Calculated properties

r2SCAN+rVV10 predicts that Pt2SeBr2 [No. 119] has an E_form of -0.3 eV per atom. r2SCAN+rVV10 gives InTeCl [No. 58] an E_form of -0.9 eV per atom. GGA-PBE predicts that the Tb-Ni-Ga compound TbNiGa [No. 62] has an E_form of -0.6 eV per atom. r2SCAN meta-GGA predicts that uranium germanide (UGe2) [No. 63] (NM calculation) has an E_form of -0.1 eV per atom. Experimentally, UGe2 (Cmmm) has a formation enthalpy of -20.9 kcal/mol (298 K). r2SCAN meta-GGA gives the Y-Pt-Cd compound YPtCd2 [No. 59] (NM calculation) an E_form of -0.7 eV per atom. r2SCAN+U predicts that MoOF2 [Cc] has an E_form of -2.5 eV per atom. HSEsol gives AlSi4C4N [No. 160] an E_form of -0.5 eV per atom. r2SCAN meta-GGA gives the Zr-Nb-Re compound ZrNbRe2 [No. 225] an E_form of -0.3 eV per atom. r2SCAN meta-GGA gives the W-Ni-Ir compound WNiIr2 [No. 51] an E_form of -0.3 eV per atom. r2SCAN+rVV10 predicts that delafossite LuAgO2 [R-3m] has an E_form of -2.5 eV per atom. r2SCAN meta-GGA gives magnesium vanadium hydride (MgV2H6) [No. 166] an E_form of -0.2 eV per atom. r2SCAN meta-GGA predicts that rubidium beryllium vanadium oxide (RbBeVO4) [No. 216] has an E_form of -2.7 eV per atom. GGA-PBE gives cesium copper manganese sulfide (Cs2CuMnS4) [No. 82] an E_form of -0.8 eV per atom. r2SCAN meta-GGA predicts that cesium lanthanum copper selenide (CsLa2CuSe6) [No. 12] has an E_form of -1.5 eV per atom. r2SCAN+rVV10 gives BiAlCl6 [P21] an E_form of -1.5 eV per atom. r2SCAN+D3 predicts that BiAuSCl2 [Cmcm] has an E_form of -0.7 eV per atom. GGA-PBE gives the Ni-Rh-Al compound NiRhAl4 [No. 166] an E_form of -0.6 eV per atom. r2SCAN meta-GGA predicts that CsLa2BiO6 [F-43m] has an E_form of -2.2 eV per atom. GGA-PBE predicts that IrAl3 [Pm-3n] has an E_form of -0.6 eV per atom. r2SCAN meta-GGA gives Sr3MoO6 [P-1] an E_form of -2.8 eV per atom. r2SCAN meta-GGA gives Na5Fe3Ru2O10 [C2/m] an E_form of -1.6 eV per atom. HSE06 hybrid DFT predicts that NaPF6 [No. 166] has an E_form of -2.9 eV per atom. r2SCAN+rVV10 predicts that beryllium gallium selenide (BeGa2Se4) [No. 82] has an E_form of -0.8 eV per atom. r2SCAN+rVV10 gives sodium lithium zirconium sulfide (NaLiZr2S5) [No. 12] an E_form of -1.7 eV per atom.